Q: What does PET-OMat-S (machine-learned potential) give for CoPt2Rh12 [I4/m, no. 87]?
A: The bulk modulus is 234 GPa.

Q: What does PBEsol+D3(BJ) give for neutral Au on the Sb site in Ba2AuSb [Fm-3m, no. 225] (32-atom cell)?
A: The calculated gap between filled and empty levels is 0.000 eV.

Q: What does optB88-vdW give for a neutral Te interstitial in Cd3Hg2ZnTe6 [Pm, no. 6] (24-atom cell, from the pure elements) (remark: doubtful: it includes the strain energy of another functional's geometry)?
A: The defect formation energy is 1.49 eV.

Q: What does MACE-MPA-0 (machine-learned potential) give for the Ir3Ni(11-20) surface [P-6m2, no. 187] (5.4 Å film)?
A: The surface energy is 2.70 J/m².

Task: estimate the r²SCAN result for a neutral Pd monovacancy (12-fold site) in Pd2Sn [P-62m, no. 189] (27-atom cell).
Answer: density of states within about 0.4 eV of the Fermi level 0.296 states/eV per atom

Q: What does HSE06 give for the ordered Ga0.5In0.5As(1 1 0) surface [Pmc2_1, no. 26] (3.6 Å film)?
A: The mean distance to the nearest neighbour is 2.460 Å, the distance between the film's outermost nuclei is 1.983 Å and the shortest distance between two atoms is 2.418 Å.

Q: What does HSE03 give for N substituting for O (next to 2 Mg and 2 V) in MgV2O4 [Imma] (1 in 16)?
A: The density of states within about 0.4 eV of the Fermi level is 0.000 states/eV per atom, the net spin moment of the cell is 15 μB and the largest spin moment on one atom is 1.692 μB.

Q: What does LDA give for Zr3Ti2NbSn2Pb [Amm2]?
A: The density of states within about 0.4 eV of the Fermi level is 0.770 states/eV per atom.

Task: estimate the r²SCAN result for Nb2C [Pnnm].
Answer: density of states within about 0.4 eV of the Fermi level 0.425 states/eV per atom

Q: What does TM give for Ti6C3O2 [C2/m]?
A: The density of states within about 0.4 eV of the Fermi level is 0.381 states/eV per atom.

Q: What does PET-OMat-S (machine-learned potential) give for Ba3Sr3Ca [P63/m]?
A: The energy of formation is 0.02 eV per atom.

Q: What does N12 give for the Cs3K2AuAs2(11-20) surface [R-3m, no. 166] (14.9 Å film)?
A: The calculated band gap is 0.15 eV.

Q: What does MS2 give for a Ge substitutional on Ti (site 2 of 2) in D024 TiPt3 [P6_3/mmc, no. 194] (1 in 12)?
A: The density of states within about 0.4 eV of the Fermi level is 0.510 states/eV per atom.

Q: What does r²SCAN+D3(BJ) give for an atomically thin sheet of CuS2C2O6F6 [P-1, no. 2] (2 layers) (remark: doubtful)?
A: The mean electron mass is 3.61 electron masses.

Task: estimate the r²SCAN+D3(BJ) result for an atomically thin sheet of WMoS3Te [Pm, no. 6] (1 layer) (remark: doubtful).
Answer: ionization potential 5.06 eV

Q: What does r²SCAN+SOC give for BaAu2Sn [R-3m, no. 166]?
A: The density of states within about 0.2 eV of the Fermi level is 0.408 states/eV per atom and the mean Fermi velocity is 7.256 10⁵ m/s.